Calculated properties

When the (11-20) face of PbSe (lead monoselenide) (P63/mmc) (8.4 Å film) is calculated with SCAN (remark: doubtful: it includes the strain energy of another functional's geometry), the surface energy is 0.32 J/m². When LaZrNbN3 (P21/m) is calculated with PET-OMAD-S (machine-learned potential), the formation energy is -1.52 eV per atom. When Mg2IrAl3 (P63/mmc) is calculated with MACE-MPA-0 (machine-learned potential), the formation energy is -0.46 eV per atom. When a (110)-oriented film of RaTe (radium telluride) (about 13 Å thick, with Sr for the outermost Ra) is calculated with HSE06, the calculated band gap is 2.01 eV. We ran r²SCAN+SOC on a (1 0 0)-oriented Pd5Sn surface (C2/m) (12.4 Å film) and found that its density of states within about 0.2 eV of the Fermi level is 0.734 states/eV per atom. When Rb4Cd4O2Se3S (P1) is calculated with MACE-MPA-0 (machine-learned potential), the formation energy is -1.05 eV per atom. We ran r2SCAN on a (0001)-oriented film of Ti2VMo2 (about 14 Å thick (on the ordered crystal's own axes)) and found that its work function is 3.53 eV. We ran r2SCAN on substitutional gallium on the boron site in Ag2AlBS4 (I-4) (1 in 5) and found that its lattice constant a is 5.616 Å, its lattice constant c is 9.712 Å, its mean distance from the doped site to its 4 nearest neighbours is 2.261 Å and its change in volume per atom is 2.698 %. When a (0 0 1)-oriented Zr3Au2Zn4 surface (C2/m) (7.0 Å film) is calculated with r²SCAN+SOC (remark: doubtful: it includes the strain energy of another functional's geometry), the surface energy is 1.45 J/m². When Pd5InGe (P4/mmm) is calculated with HSE06, the density of states within about 0.4 eV of the Fermi level is 0.249 states/eV per atom. When substitutional platinum on the indium site (site 2 of 2) in γ-indium(II) selenide (R3m) (1 in 14) is calculated with HSE06, the calculated gap between filled and empty levels is 0.647 eV, the net spin moment of the cell is 1 μB and the largest spin moment on one atom is 0.465 μB. We ran MACE-MPA-0 (machine-learned potential) on substitutional magnesium on the cadmium site in CdHg2STe2 (Cm) (1 in 6) and found that its substitution energy is -1.15 eV. When a (1 1 0)-oriented ordered LiBr0.5I0.5 surface (I-42d) (8.6 Å film) is calculated with r2SCAN, the electron affinity is 1.73 eV. We ran r2SCAN on the (010) surface of Cd3HgS4 (Pmn21) (14.3 Å film) and found that its ionization potential is 6.14 eV. We ran PBEsol on a (1 0 0)-oriented Cu3SbTe4 surface (I-42m) (9.0 Å film) and found that its surface energy is 0.53 J/m². When the (110) surface of K2MnHgCl6 (P-1) (3.6 Å film) is calculated with HSE06 (remark: not the ground state), the largest spin moment on one atom is 4.533 μB. When Ga substituting for Zn (site 2 of 2) in MgRh5Zn4 (P4/mmm) (1 in 16) is calculated with r2SCAN, the lattice constant a is 3.007 Å, the lattice constant c is 15.03 Å, the mean distance from the doped site to its 8 nearest neighbours is 2.575 Å and the change in volume per atom is 0.020 %. When substitutional tellurium on the chlorine site (site 1 of 2) in KNa2YCl6 (R3) (1 in 18) is calculated with r2SCAN, the net spin moment of the cell is 1 μB and the largest spin moment on one atom is 0.640 μB. We ran r2SCAN on wurtzite-stannite Ag2HgSnS4 and found that its formation energy is -0.31 eV per atom. When a neutral Pd vacancy (site 3 of 3) in La2Pd4CuGa3 (P-4m2) (30-atom cell) is calculated with r²SCAN+D3(BJ)+SOC, the density of states within about 0.4 eV of the Fermi level is 0.615 states/eV per atom. We ran PET-OMAD-S (machine-learned potential) on the (11-20) surface of InAl3BAs5 (R3m) (3.9 Å film) and found that its surface energy is 0.49 J/m². We ran r²SCAN+SOC on a neutral zirconium-on-hafnium antisite (5-fold site) in a sheet of Hf4ZrS8Te2 (30-atom cell, from the pure elements) (remark: doubtful: it includes the strain energy of another functional's geometry) and found that its formation energy is -0.04 eV. We ran PBEsol on Cs2CdGeS4 (I-4) and found that its hole mass (harmonic mean over directions) is 1.604 m_e. When a (001)-oriented film of YMnGe (about 14 Å thick (on the ordered crystal's own axes)) is calculated with LDA, the net magnetic moment is 0.68 μB per atom.